Relaxed structures from a DFT study of Be on Al's site at the Sb core of the 30° Shockley partial in AlSb (F-43m)

They can include metastable forms and reference structures, such as a clean host or a free molecule. Learned potentials proposed many of the starting structures, and made any amorphous part.

The defect in the dipole's cell (Al287BeSb288, charge -2, net moment 1 μB), relaxed in r2SCAN:
576
Lattice="23.3494 -21.4254 1.0394 22.1577 21.4254 -0.9375 0 0 17.4789" pbc="T T T"
Sb 13.61 10.245 -0.401
Al 16.152 11.128 -0.264
Al 31.298 11.159 -0.326
Sb 18.727 6.679 -0.214
Sb 26.311 6.673 -0.179
Al 21.256 7.563 -0.177
Al 28.826 7.564 -0.237
Sb 21.231 10.238 -0.19
Sb 28.795 10.234 -0.239
Al 23.758 11.127 -0.183
Sb 16.182 13.811 -0.234
Al 18.723 14.697 -0.155
Al 26.285 14.696 -0.171
Al 18.79 4.004 -0.143
Al 26.383 4.001 -0.119
Sb 23.763 13.801 -0.143
Sb 18.791 17.374 -0.062
Sb 26.328 17.368 -0.085
Al 16.552 0.44 0.042
Al 24.005 0.435 0.035
Al 21.332 18.28 -0.032
Sb 14.103 -0.508 0.12
Al 14.066 -3.197 0.307
Al 29.267 -3.116 0.252
Sb 31.911 -7.559 0.421
Sb 34.464 -3.907 0.415
Al 11.686 -6.801 0.508
Al 34.444 -6.612 0.523
Sb 9.146 -7.62 0.655
Sb 11.624 -4.186 0.651
Al 6.695 -3.168 0.822
Al 37.027 -3.063 0.911
Sb 6.712 -0.469 0.982
Al 4.267 0.474 1.063
Sb 44.879 -0.463 1.175
Al 42.388 0.449 1.237
Sb 4.613 3.138 1.328
Sb 37.193 -0.403 1.368
Al 7.19 3.992 1.414
Sb 7.24 6.68 1.502
Al 37.578 4.083 1.618
Sb 37.619 6.744 1.658
Al 9.791 7.544 1.698
Sb 12.425 3.043 1.819
Sb 35.07 3.261 1.81
Al 32.586 7.629 1.805
Sb 32.569 10.285 1.833
Al 12.343 11.17 1.759
Al 14.95 3.982 1.947
Sb 14.905 6.668 1.864
Sb 30.094 6.683 1.939
Sb 17.428 10.242 1.934
Al 30.157 4.008 2.004
Sb 22.529 6.676 2.015
Al 17.44 7.561 1.957
Al 25.05 7.567 2.007
Sb 25.023 10.24 1.997
Al 19.962 11.128 1.992
Al 27.543 11.138 1.953
Sb 19.98 13.806 2.032
Sb 27.548 13.807 1.99
Sb 10.444 -0.854 2.078
Sb 32.739 -0.45 2.119
Sb 20.077 3.115 2.063
Sb 27.652 3.11 2.069
Al 22.596 4.002 2.078
Al 22.511 14.699 2.052
Sb 22.566 17.374 2.144
Al 25.096 18.276 2.12
Sb 25.301 -0.458 2.22
Al 12.764 0.396 2.23
Al 20.245 0.444 2.232
Al 27.81 0.437 2.181
Sb 17.751 -0.455 2.271
Sb 20.397 -18.296 2.398
Al 22.919 -17.391 2.363
Sb 22.991 -14.714 2.444
Al 22.987 -6.688 2.448
Sb 22.925 -4.014 2.374
Al 17.864 -3.13 2.395
Al 25.445 -3.129 2.38
Al 17.972 -13.801 2.506
Al 25.521 -13.824 2.457
Sb 17.975 -11.132 2.533
Sb 25.545 -11.146 2.484
Al 28.079 -10.261 2.534
Al 20.492 -10.246 2.484
Sb 20.468 -7.574 2.465
Sb 28.071 -7.582 2.501
Al 15.412 -6.701 2.542
Sb 15.37 -4.032 2.485
Sb 30.562 -4.009 2.479
Al 33.089 -3.074 2.531
Al 30.604 -6.688 2.581
Be 10.406 -3.287 2.612
Al 35.054 0.722 2.619
Sb 33.165 -11.181 2.687
Al 12.938 -10.281 2.67
Sb 12.92 -7.631 2.699
Sb 35.715 -7.555 2.74
Al 7.897 -6.683 2.846
Sb 8.063 -4.037 2.896
Al 38.266 -6.7 2.98
Al 8.23 0.4 3.042
Sb 38.325 -4.021 3.071
Al 40.89 -3.144 3.172
Sb 3.063 -0.464 3.24
Al 0.58 0.456 3.302
Sb 41.145 -0.473 3.405
Al 38.65 0.401 3.507
Sb 8.514 3.054 3.575
Sb 38.8 3.103 3.753
Al 11.082 3.907 3.938
Sb 11.075 6.615 3.91
Al 36.366 7.622 3.863
Al 33.867 4.186 4.006
Sb 33.828 6.823 3.997
Al 13.608 7.55 4.025
Sb 13.613 10.248 3.969
Al 31.313 11.164 4.036
Al 28.833 7.579 4.128
Sb 28.802 10.248 4.127
Al 16.152 11.137 4.108
Sb 16.175 13.822 4.14
Sb 16.258 3.109 4.17
Sb 31.425 3.111 4.176
Al 18.786 4 4.228
Al 26.383 4.002 4.247
Sb 18.726 6.677 4.156
Sb 26.32 6.677 4.188
Al 21.254 7.563 4.193
Sb 21.235 10.24 4.178
Al 23.761 11.133 4.184
Sb 23.776 13.808 4.223
Al 18.718 14.7 4.22
Al 26.301 14.708 4.186
Al 31.518 0.415 4.329
Sb 23.873 3.11 4.273
Sb 18.777 17.377 4.321
Sb 26.377 17.383 4.262
Al 21.318 18.28 4.343
Sb 21.531 -0.452 4.416
Sb 29.019 -0.459 4.411
Al 16.431 0.44 4.419
Al 24.033 0.439 4.395
Sb 24.165 -18.29 4.541
Al 21.649 -3.125 4.549
Sb 13.935 -0.479 4.491
Al 19.144 -17.398 4.6
Al 26.708 -17.392 4.559
Sb 26.782 -14.712 4.644
Al 21.732 -13.822 4.637
Sb 24.257 -7.579 4.643
Sb 19.141 -4.016 4.582
Sb 26.727 -4.022 4.588
Al 14.04 -3.159 4.644
Al 29.253 -3.121 4.63
Sb 19.213 -14.718 4.675
Al 29.326 -13.833 4.716
Sb 21.749 -11.144 4.667
Sb 29.36 -11.146 4.731
Al 24.274 -10.256 4.666
Al 16.715 -10.245 4.729
Sb 16.69 -7.579 4.716
Al 19.2 -6.687 4.651
Al 26.785 -6.697 4.672
Sb 11.52 -3.97 4.714
Sb 14.21 -11.151 4.83
Al 31.901 -10.255 4.849
Sb 31.916 -7.558 4.79
Al 11.633 -6.637 4.848
Sb 34.482 -3.906 4.78
Al 34.45 -6.613 4.889
Sb 9.143 -7.602 5.005
Al 6.767 -3.169 5.085
Al 35.112 0.722 5.234
Al 37.066 -3.098 5.26
Sb 6.946 -0.476 5.253
Al 4.439 0.444 5.373
Sb 44.821 -0.462 5.57
Al 42.325 0.449 5.644
Sb 37.425 -0.471 5.718
Sb 4.643 3.121 5.683
Al 7.213 3.977 5.755
Sb 7.253 6.669 5.856
Al 37.604 4.086 5.957
Sb 37.628 6.746 6.025
Sb 35.114 3.238 6.134
Al 9.799 7.538 6.063
Al 12.343 11.171 6.129
Sb 12.413 3.054 6.196
Sb 14.904 6.668 6.237
Al 32.58 7.644 6.208
Sb 32.565 10.299 6.215
Al 14.944 3.981 6.323
Al 30.146 4.016 6.341
Sb 30.089 6.691 6.308
Al 17.439 7.561 6.326
Sb 17.431 10.242 6.301
Al 27.537 11.126 6.323
Sb 20.077 3.114 6.432
Sb 27.643 3.112 6.439
Al 22.596 4 6.448
Sb 22.529 6.674 6.384
Al 25.049 7.562 6.373
Sb 25.018 10.234 6.365
Al 19.966 11.128 6.36
Sb 19.989 13.805 6.397
Sb 27.531 13.793 6.362
Al 22.52 14.702 6.415
Sb 32.958 -0.39 6.472
Sb 22.588 17.377 6.5
Al 25.123 18.285 6.464
Sb 17.749 -0.453 6.596
Sb 25.269 -0.46 6.61
Al 20.246 0.443 6.577
Al 27.767 0.438 6.581
Al 22.911 -17.392 6.736
Al 17.848 -3.127 6.748
Al 12.653 0.409 6.668
Sb 20.384 -18.296 6.772
Sb 22.988 -14.714 6.815
Al 25.518 -13.819 6.827
Sb 20.464 -7.572 6.84
Al 22.983 -6.688 6.822
Sb 15.347 -4.026 6.822
Sb 22.919 -4.015 6.75
Sb 30.588 -3.988 6.844
Al 25.438 -3.13 6.754
Al 17.977 -13.797 6.874
Sb 17.976 -11.129 6.906
Sb 25.548 -11.14 6.853
Al 28.083 -10.255 6.904
Al 20.492 -10.244 6.857
Sb 28.081 -7.573 6.87
Al 15.411 -6.694 6.9
Al 30.617 -6.672 6.948
Al 33.12 -3.04 6.889
Al 12.93 -10.258 7.008
Sb 12.906 -7.6 6.994
Sb 33.168 -11.185 7.056
Sb 35.712 -7.554 7.113
Al 10.416 -3.254 7.062
Al 7.886 -6.734 7.213
Sb 7.894 -4.079 7.297
Al 38.26 -6.696 7.362
Sb 38.307 -4.014 7.469
Sb 3.132 -0.454 7.54
Al 8.066 0.439 7.542
Al 40.87 -3.133 7.554
Sb 10.431 -0.664 7.574
Al 0.638 0.453 7.625
Sb 41.055 -0.456 7.824
Al 38.551 0.477 7.965
Sb 8.474 3.085 7.962
Sb 38.784 3.151 8.137
Al 36.361 7.628 8.226
Al 11.064 3.899 8.317
Al 33.866 4.064 8.348
Sb 11.069 6.61 8.284
Sb 13.612 10.247 8.338
Sb 33.852 6.735 8.354
Al 13.602 7.549 8.395
Al 31.298 11.163 8.41
Sb 16.267 3.107 8.54
Sb 31.389 3.138 8.534
Sb 18.728 6.682 8.526
Al 28.826 7.566 8.502
Sb 21.233 10.24 8.549
Sb 28.794 10.236 8.499
Al 16.154 11.13 8.476
Sb 16.185 13.813 8.505
Al 31.604 0.475 8.615
Sb 23.868 3.107 8.646
Al 18.787 4.006 8.597
Al 26.381 4.001 8.62
Sb 26.311 6.673 8.561
Al 21.256 7.565 8.562
Al 23.759 11.13 8.555
Sb 23.767 13.806 8.595
Al 18.727 14.699 8.584
Al 26.29 14.702 8.56
Sb 26.33 17.377 8.644
Sb 29.096 -0.449 8.744
Sb 18.799 17.376 8.676
Al 21.342 18.281 8.701
Sb 14.049 -0.47 8.834
Sb 21.486 -0.452 8.796
Al 16.516 0.438 8.783
Al 23.995 0.435 8.777
Sb 24.179 -18.293 8.9
Al 26.722 -17.397 8.912
Sb 19.117 -4.01 8.948
Al 21.63 -3.124 8.919
Al 19.146 -17.392 8.977
Sb 19.212 -14.713 9.047
Sb 26.789 -14.717 9.004
Al 21.732 -13.82 9.008
Sb 21.753 -11.143 9.036
Al 24.277 -10.253 9.036
Sb 24.263 -7.577 9.011
Al 19.186 -6.683 9.021
Al 26.791 -6.691 9.039
Sb 26.738 -4.014 8.955
Al 14.101 -3.149 9.02
Al 29.266 -3.116 8.992
Al 29.335 -13.845 9.075
Sb 29.362 -11.155 9.097
Al 16.703 -10.244 9.098
Sb 16.672 -7.574 9.085
Sb 14.187 -11.129 9.19
Al 31.901 -10.26 9.216
Sb 31.912 -7.562 9.16
Al 11.684 -6.806 9.234
Sb 11.662 -4.18 9.223
Sb 34.465 -3.908 9.155
Al 34.444 -6.613 9.262
Sb 9.141 -7.612 9.382
Al 6.687 -3.129 9.509
Al 37.027 -3.064 9.65
Sb 6.767 -0.442 9.713
Al 4.304 0.463 9.784
Sb 44.897 -0.462 9.909
Al 42.401 0.447 9.974
Sb 37.193 -0.404 10.108
Sb 4.617 3.132 10.063
Al 7.191 3.991 10.139
Sb 7.243 6.679 10.237
Al 37.577 4.086 10.356
Sb 37.617 6.748 10.394
Al 9.794 7.538 10.436
Sb 35.071 3.262 10.549
Al 32.586 7.63 10.544
Al 12.344 11.169 10.498
Sb 12.428 3.053 10.566
Sb 14.907 6.673 10.605
Sb 32.567 10.288 10.57
Al 14.949 3.989 10.688
Al 30.157 4.009 10.743
Sb 30.094 6.684 10.678
Al 17.441 7.563 10.696
Al 25.046 7.561 10.746
Sb 17.43 10.244 10.674
Sb 25.015 10.233 10.736
Al 19.964 11.13 10.731
Al 27.534 11.123 10.693
Sb 27.528 13.792 10.731
Sb 20.07 3.113 10.804
Sb 27.651 3.11 10.808
Al 22.591 3.998 10.819
Sb 22.525 6.672 10.755
Sb 19.983 13.808 10.771
Al 22.514 14.701 10.79
Sb 10.366 -0.656 10.883
Sb 32.74 -0.45 10.857
Al 27.809 0.437 10.919
Sb 22.571 17.377 10.882
Al 25.101 18.284 10.855
Sb 17.717 -0.45 11.02
Sb 25.3 -0.458 10.957
Al 12.747 0.407 10.996
Al 20.221 0.442 10.976
Sb 20.402 -18.297 11.135
Al 22.925 -17.394 11.099
Sb 22.919 -4.014 11.112
Al 17.855 -3.123 11.137
Al 25.441 -3.129 11.118
Sb 22.994 -14.716 11.181
Al 17.971 -13.8 11.245
Al 25.524 -13.827 11.192
Sb 25.547 -11.148 11.222
Al 20.49 -10.245 11.222
Sb 20.466 -7.572 11.201
Sb 28.072 -7.584 11.239
Al 22.985 -6.687 11.186
Sb 15.353 -4.02 11.221
Sb 30.563 -4.01 11.218
Sb 17.974 -11.131 11.27
Al 28.081 -10.264 11.27
Al 15.411 -6.692 11.282
Al 30.605 -6.688 11.319
Al 33.09 -3.075 11.27
Sb 33.167 -11.185 11.427
Al 12.934 -10.271 11.408
Sb 12.914 -7.613 11.438
Al 10.4 -3.232 11.4
Al 35.054 0.723 11.357
Sb 35.717 -7.556 11.479
Al 7.883 -6.741 11.587
Al 38.267 -6.701 11.719
Sb 7.892 -4.084 11.659
Sb 38.328 -4.021 11.81
Al 40.894 -3.144 11.91
Al 8.183 0.427 11.875
Sb 3.091 -0.458 11.975
Al 0.6 0.453 12.039
Sb 41.15 -0.473 12.14
Al 38.654 0.402 12.243
Sb 8.487 3.081 12.327
Sb 38.802 3.103 12.489
Al 36.365 7.624 12.6
Al 11.067 3.896 12.681
Al 33.868 4.186 12.744
Sb 11.072 6.608 12.654
Sb 33.828 6.824 12.735
Sb 13.611 10.245 12.709
Al 13.604 7.546 12.765
Al 16.15 11.135 12.847
Al 31.312 11.15 12.779
Sb 16.249 3.102 12.913
Sb 31.425 3.111 12.915
Sb 18.721 6.672 12.897
Sb 26.318 6.674 12.928
Al 21.25 7.559 12.933
Al 28.832 7.574 12.868
Sb 21.231 10.236 12.918
Sb 28.799 10.243 12.868
Al 23.757 11.128 12.926
Sb 16.175 13.82 12.879
Al 26.295 14.7 12.934
Sb 23.871 3.108 13.012
Al 18.779 3.995 12.971
Al 26.382 4 12.987
Sb 23.77 13.804 12.964
Al 18.718 14.7 12.959
Sb 26.343 17.378 13.017
Sb 21.529 -0.454 13.15
Sb 29.02 -0.459 13.148
Al 24.032 0.437 13.132
Al 31.519 0.415 13.067
Sb 18.779 17.377 13.06
Al 21.321 18.281 13.082
Al 16.401 0.432 13.186
Sb 24.168 -18.292 13.279
Al 19.147 -17.399 13.337
Al 26.709 -17.393 13.293
Sb 19.134 -4.017 13.322
Sb 26.727 -4.023 13.325
Al 21.644 -3.126 13.288
Sb 13.883 -0.473 13.289
Sb 19.214 -14.719 13.411
Sb 26.784 -14.713 13.381
Al 21.733 -13.823 13.374
Sb 21.75 -11.145 13.403
Al 24.275 -10.257 13.402
Sb 24.257 -7.581 13.38
Al 19.201 -6.688 13.389
Al 26.786 -6.698 13.409
Al 14.084 -3.144 13.414
Al 29.253 -3.122 13.367
Al 29.327 -13.832 13.45
Sb 29.36 -11.145 13.469
Al 16.715 -10.246 13.466
Sb 16.691 -7.579 13.452
Sb 31.916 -7.558 13.529
Sb 34.483 -3.906 13.519
Sb 14.208 -11.148 13.566
Al 31.901 -10.256 13.586
Al 11.64 -6.699 13.627
Al 34.451 -6.613 13.628
Sb 11.589 -4.022 13.654
Sb 9.135 -7.614 13.757
Al 6.715 -3.156 13.892
Al 37.068 -3.098 13.998
Al 35.113 0.722 13.972
Sb 6.912 -0.473 14.059
Al 4.412 0.45 14.149
Sb 44.826 -0.461 14.303
Al 42.328 0.448 14.379
Sb 4.631 3.127 14.429
Sb 37.426 -0.471 14.455
Al 7.194 4 14.499
Sb 7.245 6.685 14.602
Al 37.605 4.085 14.693
Sb 37.628 6.745 14.761
Al 9.796 7.542 14.802
Sb 35.114 3.238 14.872
Al 32.58 7.638 14.948
Al 12.343 11.172 14.868
Sb 12.388 3.027 14.953
Sb 14.893 6.653 14.978
Sb 30.088 6.688 15.048
Sb 17.425 10.234 15.041
Sb 32.566 10.292 14.958
Al 14.93 3.962 15.065
Al 30.147 4.014 15.081
Sb 22.527 6.672 15.123
Al 17.431 7.551 15.066
Al 25.048 7.559 15.113
Sb 25.015 10.23 15.106
Al 19.961 11.122 15.1
Al 27.534 11.119 15.066
Sb 19.983 13.8 15.137
Sb 27.524 13.785 15.107
Sb 32.958 -0.39 15.211
Sb 20.078 3.112 15.171
Sb 27.643 3.11 15.178
Al 22.597 3.998 15.187
Al 22.514 14.698 15.158
Sb 22.576 17.374 15.246
Al 25.107 18.283 15.226
Sb 17.763 -0.461 15.334
Sb 25.272 -0.462 15.345
Al 20.256 0.441 15.315
Al 27.769 0.437 15.318
Sb 20.385 -18.296 15.51
Al 22.912 -17.392 15.474
Sb 22.921 -4.017 15.486
Al 17.857 -3.133 15.501
Al 25.44 -3.132 15.491
Al 12.638 0.392 15.532
Sb 22.988 -14.714 15.553
Al 17.978 -13.799 15.611
Al 25.518 -13.819 15.565
Sb 17.977 -11.13 15.642
Sb 25.547 -11.14 15.592
Al 28.083 -10.255 15.643
Al 20.493 -10.246 15.594
Sb 20.466 -7.575 15.577
Sb 28.081 -7.573 15.609
Al 15.42 -6.705 15.641
Al 22.985 -6.69 15.559
Sb 15.357 -4.036 15.59
Sb 30.588 -3.988 15.582
Al 33.121 -3.04 15.627
Al 30.616 -6.672 15.687
Sb 33.166 -11.182 15.796
Al 12.936 -10.278 15.758
Sb 12.923 -7.624 15.763
Sb 35.711 -7.554 15.852
Al 7.882 -6.756 15.972
Al 10.4 -3.301 15.978
Al 38.259 -6.696 16.101
Sb 7.873 -4.101 16.062
Sb 38.307 -4.014 16.207
Al 40.869 -3.133 16.293
Sb 3.103 -0.456 16.301
Al 8.006 0.458 16.343
Al 0.616 0.456 16.373
Sb 10.368 -0.686 16.595
Sb 41.053 -0.455 16.559
Al 38.55 0.477 16.702
Sb 8.458 3.1 16.704
Sb 38.784 3.152 16.875
Sb 11.062 6.616 17.025
Al 36.365 7.617 16.966
Al 11.052 3.909 17.064
Al 33.866 4.062 17.088
Sb 33.853 6.731 17.094
Al 13.6 7.547 17.136
Sb 16.269 3.103 17.279
Sb 31.389 3.137 17.273
Al 31.604 0.474 17.355
Sb 23.871 3.107 17.385
Sb 21.501 -0.454 17.53
Sb 29.096 -0.449 17.484
Sb 24.172 -18.29 17.643
Al 19.145 -17.391 17.716
Al 26.714 -17.392 17.658
Sb 26.784 -14.713 17.746
Al 21.732 -13.82 17.747
Sb 19.132 -4.017 17.691
Sb 26.738 -4.015 17.693
Al 21.641 -3.126 17.658
Sb 19.212 -14.713 17.785
Al 29.329 -13.839 17.822
Sb 29.36 -11.15 17.839
Sb 21.753 -11.143 17.775
Al 16.707 -10.251 17.837
Al 24.277 -10.254 17.775
Sb 16.681 -7.582 17.827
Sb 24.263 -7.577 17.75
Al 19.192 -6.69 17.76
Al 26.791 -6.691 17.778
Sb 14.194 -11.144 17.936
Al 31.899 -10.256 17.956
